Simulation summary

LDA (VWN) predicts that tetragonal ordered Nb0.25Ta0.75 (space group P4/mmm) has a theoretical band-gap energy of 0.00 eV. Measurements on In0.5Al0.5P (alloy, F-43m) find a smallest direct gap of 2.61 eV (film, 6e+17 carriers per cm³, p-type cladding layer in laser structure, photoreflectance). r2SCAN+rVV10 gives monoclinic ordered In0.5Al0.5P (space group Cm) a theoretical band-gap energy of 1.79 eV. PBE0@PBE gives MgGeAs2 (space group I-42d) (on the lattice of CdGeAs2) a theoretical band-gap energy of 1.88 eV. HSE06@PBE predicts that rhombohedral SrCaPt3O8 (space group R3m) (remark: doubtful: the k-points may have missed a band edge, or a crossing of bands) has a theoretical band-gap energy of 2.49 eV. Experimentally, unstrained SrTiO3 (Pm-3m) has a band gap of 3.2 eV (bulk). GLLB-SC predicts that cubic STO ((111) biaxial strain, ε∥ = +2%, ε⊥ = 0) has a theoretical band-gap energy of 3.63 eV. LAK predicts that orthorhombic Sc5InN6 (space group Cmmm) (-1% (100) biaxial strain) has a theoretical band-gap energy of 0.95 eV. HSEsol gives tetragonal Ba2RuSnO6 (space group P4/mmm) (+1% (001) biaxial strain) a theoretical band-gap energy of 0.00 eV. Experiment gives ZnS (F-43m) a band gap of 3.54 eV (zincblende, 300 K, direct). DFT-LDA predicts that zinc-blende ZnS (space group F-43m) has a theoretical band-gap energy of 2.00 eV. GGA-PBEsol predicts that ThRu2Ge2 (space group I4/mmm) has a theoretical band-gap energy of 0.00 eV. LAK gives IrTiSi2 (space group Pmn21) a theoretical band-gap energy of 0.00 eV. PBE0@PBE predicts that tetragonal YInAlN3 (space group I4mm) (at 2.5 GPa) has a theoretical band-gap energy of 2.79 eV. HSEsol predicts that monoclinic NaAlSi2O6 (space group C2/c) (cell parameters taken from NaScSi2O6) has a theoretical band-gap energy of 6.15 eV.